Formula, Space group, Case, Theory, Electronic DOS in a window of about ±0.2 eV centered on the Fermi energy [states/eV per atom], Elastic strain energy [meV per atom], "σ (uniaxial, tension positive) [GPa]"
NbAu₅, Cmmm, uniaxial strain ε = -2.4% along [001], HSE06 hybrid DFT, 0.619, 0.468, -1.150